DFT results

At the PBE0-D3(BJ)//ωB97X-D3(BJ) level, P–S bond scission on electron attachment to gas-phase PS giving P⁻ and neutral S (remark: not checked against measurements) shows a thermochemical threshold energy at 0 K of 3.73 eV. At the transition-state theory on r²SCAN+rVV10 level, the reaction Ru(PhEt)(Et-chd) → C16H21Ru* + H* (by C-H scission; Ru(PhEt)(Et-chd) = (1-ethyl-1,4-cyclohexadiene)(ethylbenzene)ruthenium) on clean Mo(110) (supercell area 1.12 nm², p_gas = 10 Pa) (remark: this method missed its lab check on sticking probabilities; assumes that the H is carried off; crowded by its periodic images; the adsorbed molecule has a nearly broken bond) shows a log10 of the net rate per site in s⁻¹, ignoring competing reactions (150 °C) of 4.2, a log10 of the net rate per site in s⁻¹, ignoring competing reactions (250 °C) of 4.1, a log10 of the net rate per site in s⁻¹, ignoring competing reactions (350 °C) of 4.1 and a log10 of the net rate per site in s⁻¹, ignoring competing reactions (450 °C) of 4.0. According to r²SCAN+rVV10, Yb-doped wurtzite GaN with Yb on 16.7% of cation sites (fully relaxed, one Ga40Yb8N48 SQS, uniform switching through the layered hexagonal (P6_3/mmc) structure) has a mean travel of the anions relative to the cations of 1.237 Å and an effective charge of an anion over its travel of -2.99 e. At the r²SCAN+rVV10 level, bis(tert-butylimido)bis(dimethylamido)molybdenum adsorbed on a full inhibitor layer of (dimethylamino)trimethylsilane (bound by SiMe3(NMe2) + H* → SiC3H9* + C2H7N; 2.8 per nm²) on amorphous SiO2 surface bearing 4.1 OH groups per nm² (supercell area of 1.45 nm²) (remark: one patch of a glass that a learned potential made; the slab has a lower form) shows a shortest distance from the molecule's H to an inhibitor's C of 2.62 Å, a height of the precursor's Mo above the undisturbed layer's top heavy atom of 1.8 Å and a net Bader charge of the adsorbed molecule of 0.01 e. At the detailed balance with unit sticking on r²SCAN+rVV10//rev-vdW-DF2 level, I* on Si-terminated CoSi2(111) (* = surface-bound atom) (remark: the same calculation in rev-vdW-DF2 missed its lab check on binding energies) shows a log10 of the desorption rate constant in s⁻¹ (200 °C) of -13.8, a log10 of the desorption rate constant in s⁻¹ (300 °C) of -9.0 and a log10 of the desorption rate constant in s⁻¹ (400 °C) of -5.6. At the transition-state theory on ωB97M(2)//PBE0-D3(BJ) level, the gas-phase reaction Hf(NEtMe)(OMe)3 → Hf(NHMe)(OMe)3 + C2H4 (remark: not checked against measurements) shows a log10 of the high-pressure rate constant in s⁻¹ (200 °C) of -18.4, a log10 of the high-pressure rate constant in s⁻¹ (300 °C) of -12.9 and a log10 of the high-pressure rate constant in s⁻¹ (400 °C) of -9.0. According to hybrid DFT (HSE06), a pair made of an interstitial H atom and an interstitial H atom in monoclinic hafnium dioxide (P21/c) (charge -1, spin 1/2, about Ci symmetry, nucleus: O with 4 Hf at 2.10 to 2.26 Å and 1 H at 2.37 Å, 2.37 Å from the atom with the most spin, mean of 2 alike) (remark: this charge is never the stable one) has an isotropic ¹⁷O hyperfine coupling a of -12.4 MHz, an axial ¹⁷O hyperfine coupling b (A∥ = a + 2b) of -3.51 MHz, a quadrupole coupling eQVzz/h of ¹⁷O of -0.92 MHz, a field-gradient asymmetry η of 0.33, a net spin on the atom (in its Voronoi cell) of 0.027 electrons and a net s spin on the atom (in its PAW sphere) of 0.001 electrons. According to hybrid DFT (HSE06), K incorporated on the Mo sublattice in 2H-molybdenum(IV) sulfide (P63/mmc) (remark: a lower state may be missing) has a lowest stable charge of -2 e.